DFT results

r²SCAN predicts that hexagonal Fe2Mn3Ge3 [P63/mcm] has a net magnetic moment μ of 1.8 μ_B/atom.